First-principles data

Calculations on the Σ9 (771)/(-5-57)[1-10] asymmetric tilt grain boundary in rock-salt MgO with r²SCAN (remark: not checked against measurements) yield a grain boundary energy of 2.674 J/m² and an excess volume per area of 0.63 Å.